First-principles data

At the r²SCAN level, the silver bismuth oxide Ag5Bi2O6 (space group P-31m) (remark: metallic, and in good metals electrons carry most of the heat) shows a bulk over shear modulus of 8.00, a longitudinal sound speed of 3.73 km/s, a transverse sound speed of 1.22 km/s, a mean sound speed of 1.39 km/s, a Debye temperature of 165 K and a minimum lattice thermal conductivity of 0.54 W/(m K).
According to r²SCAN, cubic perovskite BaOsO3 (remark: metallic, and in good metals electrons carry most of the heat) has a bulk over shear modulus of 1.96, a longitudinal sound speed of 5.87 km/s, a transverse sound speed of 3.23 km/s, a mean sound speed of 3.60 km/s, a Debye temperature of 455 K and a minimum lattice thermal conductivity of 1.2 W/(m K).
At the r2SCAN+U+rVV10 level, the cobalt manganese oxide CoMn2O6 (space group C2/m) shows a bulk over shear modulus of 1.60, a longitudinal sound speed of 5.53 km/s, a transverse sound speed of 3.23 km/s, a mean sound speed of 3.58 km/s, a Debye temperature of 490 K and a minimum lattice thermal conductivity of 1.4 W/(m K).
At the r2SCAN+rVV10 level, K5AuO2I2 (space group Pbam) shows a bulk over shear modulus of 1.60, a longitudinal sound speed of 3.45 km/s, a transverse sound speed of 2.02 km/s, a mean sound speed of 2.24 km/s, a Debye temperature of 222 K and a minimum lattice thermal conductivity of 0.46 W/(m K).
According to r²SCAN, aluminium niobate (AlNbO4) (space group C2/m) has a bulk over shear modulus of 2.61, a longitudinal sound speed of 8.21 km/s, a transverse sound speed of 4.13 km/s, a mean sound speed of 4.63 km/s, a Debye temperature of 607 K and a minimum lattice thermal conductivity of 1.8 W/(m K).
At the r²SCAN level, the zirconium tungsten boride Zr9W4B (space group P6_3/mmc) (remark: metallic, and in good metals electrons carry most of the heat) shows a bulk over shear modulus of 2.60, a longitudinal sound speed of 4.81 km/s, a transverse sound speed of 2.43 km/s, a mean sound speed of 2.72 km/s, a Debye temperature of 299 K and a minimum lattice thermal conductivity of 0.73 W/(m K).
At the r²SCAN level, Y4ScRu5 (space group P4/mmm) (remark: metallic, and in good metals electrons carry most of the heat) shows a bulk over shear modulus of 2.49, a longitudinal sound speed of 4.87 km/s, a transverse sound speed of 2.49 km/s, a mean sound speed of 2.79 km/s, a Debye temperature of 312 K and a minimum lattice thermal conductivity of 0.77 W/(m K).
According to r²SCAN, the Nb-Co-Zn compound Nb2CoZn3 (space group P6_3/mmc) (remark: metallic, and in good metals electrons carry most of the heat) has a bulk over shear modulus of 1.76, a longitudinal sound speed of 5.80 km/s, a transverse sound speed of 3.30 km/s, a mean sound speed of 3.67 km/s, a Debye temperature of 449 K and a minimum lattice thermal conductivity of 1.2 W/(m K).